{"formula": "Nb4NiSi", "sg": "I422", "xc": "r²SCAN", "avg. Bader charge (Nb) [e]": 0.63, "avg. Bader charge (Ni) [e]": -1.24, "avg. Bader charge (Si) [e]": -1.29}
{"formula": "Ba6AuN2", "sg": "C2/m", "xc": "r²SCAN+rVV10", "avg. Bader charge (Ba) [e]": 0.88, "avg. Bader charge (Au) [e]": -1.56, "avg. Bader charge (N) [e]": -1.86}
{"formula": "ZrAl", "sg": "Pbcm", "xc": "r²SCAN", "avg. Bader charge (Zr) [e]": 0.99, "avg. Bader charge (Al) [e]": -0.99}
{"formula": "ScAgGa", "sg": "P6_3/mmc", "xc": "r²SCAN", "avg. Bader charge (Sc) [e]": 1.54, "avg. Bader charge (Ag) [e]": -1.02, "avg. Bader charge (Ga) [e]": -0.51}
{"formula": "Ti3NbC2As2", "sg": "P3m1", "xc": "r²SCAN", "avg. Bader charge (Ti) [e]": 1.60, "avg. Bader charge (Nb) [e]": 1.50, "avg. Bader charge (C) [e]": -1.97, "avg. Bader charge (As) [e]": -1.18}
{"formula": "WMoTe2Se2", "sg": "P-6m2", "xc": "r²SCAN+rVV10", "avg. Bader charge (W) [e]": 0.69, "avg. Bader charge (Mo) [e]": 1.10, "avg. Bader charge (Te) [e]": -0.33, "avg. Bader charge (Se) [e]": -0.56}
{"formula": "KLiSO4", "sg": "P6_3", "xc": "r²SCAN", "avg. Bader charge (K) [e]": 0.90, "avg. Bader charge (Li) [e]": 0.91, "avg. Bader charge (S) [e]": 4.09, "avg. Bader charge (O) [e]": -1.47}
{"formula": "Na2Cu2B12O21", "sg": "C2/c", "xc": "r²SCAN+U", "avg. Bader charge (Na) [e]": 0.91, "avg. Bader charge (Cu) [e]": 1.30, "avg. Bader charge (B) [e]": 2.43, "avg. Bader charge (O) [e]": -1.60}
{"formula": "C9H9BrCuN5", "sg": "P-1", "xc": "r²SCAN+rVV10", "avg. Bader charge (Cu) [e]": 0.70, "avg. Bader charge (C) [e]": 0.24, "avg. Bader charge (N) [e]": -0.61, "avg. Bader charge (H) [e]": 0.09, "avg. Bader charge (Br) [e]": -0.64}
{"formula": "LaScAs", "sg": "P4/nmm", "xc": "r²SCAN+rVV10", "avg. Bader charge (La) [e]": 1.09, "avg. Bader charge (Sc) [e]": 1.09, "avg. Bader charge (As) [e]": -2.18}
{"formula": "Sr2PtGa4Sn2", "sg": "I4/mmm", "xc": "r²SCAN", "avg. Bader charge (Sr) [e]": 1.31, "avg. Bader charge (Pt) [e]": -1.12, "avg. Bader charge (Ga) [e]": -0.20, "avg. Bader charge (Sn) [e]": -0.35}
{"formula": "Ba9In4N", "sg": "I4/m", "xc": "r²SCAN", "avg. Bader charge (Ba) [e]": 1.04, "avg. Bader charge (In) [e]": -1.87, "avg. Bader charge (N) [e]": -1.84}
{"formula": "MnCrNbO6", "sg": "P4_2nm", "xc": "r²SCAN+U", "avg. Bader charge (Mn) [e]": 2.06, "avg. Bader charge (Cr) [e]": 1.94, "avg. Bader charge (Nb) [e]": 2.90, "avg. Bader charge (O) [e]": -1.15}
{"formula": "TaNb2Ru", "sg": "P4/mmm", "xc": "r²SCAN", "avg. Bader charge (Ta) [e]": 0.06, "avg. Bader charge (Nb) [e]": 0.64, "avg. Bader charge (Ru) [e]": -1.34}
{"formula": "Ba2CaMg3", "sg": "P4/mmm", "xc": "r²SCAN", "avg. Bader charge (Ba) [e]": 0.89, "avg. Bader charge (Ca) [e]": 1.19, "avg. Bader charge (Mg) [e]": -0.99}
{"formula": "CuAu3", "sg": "Pm-3m", "xc": "r²SCAN", "avg. Bader charge (Cu) [e]": 0.42, "avg. Bader charge (Au) [e]": -0.14}